Computed values

| compound | system | functional | remark | quadrupole coupling eQVzz/h of ⁹¹Zr [MHz] |
|---|---|---|---|---|
| monoclinic zirconia | defect pair of an interstitial H atom and an interstitial H atom (H$_{\mathrm{i}}$–H$_{\mathrm{i}}$), charge +1, spin 1/2, about C1 symmetry, nucleus: Zr with 7 O at 2.13 to 2.25 Å and 1 H at 2.39 Å, with the most spin | DD-PBE0 on HSE06 geometries | not checked against measurements; this charge is never the stable one | -14.5 |